Calculations on Mn₂TiS₄(010) in No. 8 (8.0 Å slab) with HSE06 hybrid DFT yield a net magnetic moment μ of 1.08 μB per atom.

Calculations on Co₅Pd₃ in No. 38 with r2SCAN-L yield a net magnetic moment μ of 1.28 μB per atom.

With HSE12, we obtain for CoSnF6 in R-3 a net magnetic moment μ of 0.38 μB per atom.

With GGA-PBEsol, we obtain for Sc₂V₂O₇ in No. 12 a net magnetic moment μ of 0.18 μB per atom.